DFT results

amorphous SiO2 with 2.1 OSiMe3 and 2.1 OH per nm², O atom (in C3H6O2; bonded to H and C; donating an H bond to O) of reacted EtCOOH (turned into C4H9O2 (with CH3 from the slab, on Si)), coverage 0.69 per nm² | HSE06 ΔSCF on r²SCAN+rVV10 geometries (remark: its lab check passed, but had no case like this; one small patch, and a learned potential made the glass; the surface is metastable, as it has a lower form; other products may be lower) | O 1s binding energy (referenced to the vacuum level of the adsorbate-free surface, calibrated to one measured line) 537.35 eV | O 1s core-level shift with respect to the substrate line -0.19 eV